Computed values

## Co₃PtNi₂ (space group C2/m)
LDA results
DOS within ~0.2 eV of EF: 1.215 states/eV per atom
spin polarization around the Fermi energy: -71.67 %
largest on-site spin moment: 1.719 μB

## La₂Pd₄InAl(10-10) surface (space group P-3m1), film 7.8 angstroms in thickness
MS1 results
remark: doubtful
DOS within ~0.2 eV of EF: 0.581 states/eV per atom

## LaAuGaAl₂, film with its surfaces parallel to the (100) planes, ~9 Å thick ({100} of the parent tetragonal lattice)
HSE12s results
DOS within ~0.2 eV of EF: 0.466 states/eV per atom

## Pd3Al (space group I4/mcm), (101) surface, 4.4 Å film
HISS results
DOS within ~0.2 eV of EF: 0.287 states/eV per atom

## Mg₃Si₂, film with its surfaces parallel to the (100) planes, roughly 8 Å in thickness, outermost Mg sites occupied by Zn
TM results
DOS within ~0.2 eV of EF: 0.313 states/eV per atom

## Rh₄PtAl₅(110) surface (space group P4/mmm), film 6.2 angstroms in thickness
BEEF-vdW results
DOS within ~0.2 eV of EF: 0.467 states/eV per atom

## Ta₂VMo₃(101) surface (space group P4/mmm), film 9.0 angstroms in thickness
r2SCAN results
DOS within ~0.2 eV of EF: 0.829 states/eV per atom

## Zr₃IrNi₂Zn₃(10-10) surface (space group P-62m), film 18.3 angstroms in thickness
HSE06 results
DOS within ~0.2 eV of EF: 0.532 states/eV per atom

## Sc₄RuAg₃(110) surface (space group P4/mmm), film 11.5 angstroms in thickness
PBEsol results
DOS within ~0.2 eV of EF: 0.901 states/eV per atom

## RuNi₅Al₆(010) surface (space group Cmmm), film 18.4 angstroms in thickness
r2SCAN results
DOS within ~0.2 eV of EF: 0.458 states/eV per atom

## LaPdIn₄(110) surface (space group Cmcm), film 13.2 angstroms in thickness
r2SCAN results
DOS within ~0.2 eV of EF: 0.408 states/eV per atom

## RuIrO₄(010) surface (space group Cmmm), film 6.3 angstroms in thickness
LDA (VWN) results
DOS within ~0.2 eV of EF: 0.600 states/eV per atom

## ordered W₀.₆₂₅Mo₀.₃₇₅(110) surface (space group P4/mmm), film 4.4 angstroms in thickness
r2SCAN results
remark: doubtful
DOS within ~0.2 eV of EF: 0.773 states/eV per atom

## Sc₃RuAg₂(110) surface (space group P4/mmm), film 4.6 angstroms in thickness
r2SCAN results
remark: doubtful
DOS within ~0.2 eV of EF: 0.755 states/eV per atom

## Zr₂MoAu (space group P4/mmm)
HSE06 results
DOS within ~0.2 eV of EF: 0.607 states/eV per atom
Fermi velocity averaged over the Fermi surface: 4.915 10⁵ m/s

## Y₂ZrRh₃(10-10) surface (space group P-3m1), film 8.2 angstroms in thickness
r2SCAN results
DOS within ~0.2 eV of EF: 0.498 states/eV per atom

## TiPd(010) surface (space group P2₁/m), film 6.8 angstroms in thickness
r2SCAN results
DOS within ~0.2 eV of EF: 1.516 states/eV per atom

## Nb₃W₄Mo₄, film with its surfaces parallel to the (100) planes, slab thickness of about 14 Å, indexed in the ordered cell, W atoms nearest the surface replaced with Al
HISS results
DOS within ~0.2 eV of EF: 0.590 states/eV per atom

## ZrTaRu(100) surface (space group I4mm), film 11.1 angstroms in thickness
LDA results
DOS within ~0.2 eV of EF: 0.803 states/eV per atom

## Au₈Ge (space group I4/mmm)
EV93 results
remark: doubtful
DOS within ~0.2 eV of EF: 0.301 states/eV per atom

## NaZrS₂(11-20) surface (space group R-3m), film 9.1 angstroms in thickness
HSE06 results
DOS within ~0.2 eV of EF: 0.202 states/eV per atom

## Sc₃IrGa₅(10-10) surface (space group P-62m), film 22.8 angstroms in thickness
r2SCAN+SOC results
DOS within ~0.2 eV of EF: 0.425 states/eV per atom

## TiNbMo₅(100) surface (space group Fmm2), film 7.9 angstroms in thickness
HISS results
DOS within ~0.2 eV of EF: 0.733 states/eV per atom

## SrMgAg2In2 (space group P-3m1)
r2SCAN results
DOS within ~0.2 eV of EF: 0.395 states/eV per atom

## Ir₂Rh(001) surface (space group Immm), film 4.0 angstroms in thickness
PBEsol results
DOS within ~0.2 eV of EF: 1.893 states/eV per atom

## Sc₃Ru₂Pt, film with its surfaces parallel to the (101) planes, around 12 Å thick, {310} surface in the parent cubic setting
r2SCAN results
DOS within ~0.2 eV of EF: 0.450 states/eV per atom

## YMnVSi2 (space group I-4m2), (100) surface, 7.6 Å film
r2SCAN results
remark: doubtful
DOS within ~0.2 eV of EF: 0.575 states/eV per atom
spin polarization around the Fermi energy: 1.23 %
largest on-site spin moment: 3.673 μB

## Pd₃CuZn(001) surface (space group Cmcm), film 8.1 angstroms in thickness
HISS results
DOS within ~0.2 eV of EF: 0.196 states/eV per atom

## Mg₄AgGa₅(110) surface (space group P4/mmm), film 8.4 angstroms in thickness
PBEsol results
DOS within ~0.2 eV of EF: 0.421 states/eV per atom

## Sc₄ZrRh₅(110) surface (space group P4/mmm), film 6.8 angstroms in thickness
PBEsol results
DOS within ~0.2 eV of EF: 0.615 states/eV per atom

## PdAu₂Cu₂Zn₂, film with its surfaces parallel to the (001) planes, thickness ≈ 12 Å, indices referred to the ordered cell
r2SCAN results
remark: doubtful
DOS within ~0.2 eV of EF: 0.294 states/eV per atom

## MgSc5Se6 (space group C2/m), (010) surface, 5.7 Å film
GAM results
DOS within ~0.2 eV of EF: 0.717 states/eV per atom